Calculated properties

R3m InGaZnO4 with 25% of the In atoms replaced by Si (3.1×10²¹ cm⁻³), crystal with separate Ga and Zn layers, neutral dopants in a periodic supercell, undoped r2SCAN lattice parameters, without SOC by TASK on r²SCAN geometries (remark: the same calculation in HSE06 missed its lab check) → E_F − E_V 4.137 eV, energy upshift ΔE of the fundamental absorption edge 1.475 eV, optical effective mass of electrons m*_opt 0.716 m₀, ħω_p 2.43 eV